At the DFT-r2SCAN level, HfCuZn (space group Immm, orthorhombic) shows an average volume per atom of 15.6 Å3/atom.